Calculated properties

GAM predicts that SnTi2AsTe2 (P-4m2, no. 115) has a density of states within about 0.4 eV of the Fermi level of 0.684 states/eV per atom. PET-MAD-S 1.6 (machine-learned potential) predicts that Ti2CAs (R3m, no. 160) has a volume of 13.2 Å³/atom. SG4 predicts that CuNaC2 (P4/mmm, no. 123) has a lowest optical phonon at the zone centre (negative if imaginary) of 88.00 cm⁻¹. DFT (PBEsol) predicts that V5Ge (Cmmm, no. 65) (in the V5Sn lattice) (remark: without LO-TO splitting) has a highest zone-center phonon of 272 cm-1. hybrid DFT (HSE06) predicts that Co4LuY3C4 (I-42m, no. 121) has a magnetic moment of 0.65 μB/atom. MACE-MPA-0+D3(BJ) (machine-learned potential) predicts that In2BiGaS6 (Cm, no. 8) has a highest zone-centre vibration of the computed cell of 333.8 cm⁻¹. DFT (PBEsol) predicts that RhIr2Ta3Zr6 (Cmmm, no. 65) has a calculated band gap of 0.00 eV. PET-OMAD-S (machine-learned potential) predicts that Al2In3P4As (Imm2, no. 44) (remark: without LO-TO splitting) has a highest zone-center phonon of 417 cm-1. hybrid DFT (HSE06) predicts that IrGe (P2_13, no. 198) (remark: without LO-TO splitting) has a highest zone-center phonon of 228 cm-1. DFT (LDA) gives HgSbP (R3m, no. 160) (remark: doubtful: it includes the strain energy of another functional's geometry) a formation energy of 0.15 eV/atom. r2SCAN+rVV10 predicts that MoN2F4 (P-1, no. 2) (external pressure of 2 GPa) has a largest spin moment on one atom of 1.199 μB. hybrid DFT (HSE06) gives Mo3Pb (Pm-3n) a bulk modulus of 231 GPa. PBEsol+D3(BJ) gives ZnBaAsI (R-3m, no. 166) a formation energy of -1.23 eV/atom. hybrid DFT (HSE06) gives Rb2PBr5 (I4mm, no. 107) a calculated smallest direct gap of 3.450 eV. PBEsol+SOC gives Fe4CaSrGe4 (Cmmm, no. 65) a density of states within about 0.2 eV of the Fermi level of 1.042 states/eV per atom, a largest spin moment on one atom of 2.022 μB and a largest orbital moment on one atom, in size of 0.072 μB. hybrid DFT (HSE06) gives Co3Si2 (R-3m, no. 166) (in the Co3Ge2 lattice) a calculated band gap of 0.00 eV.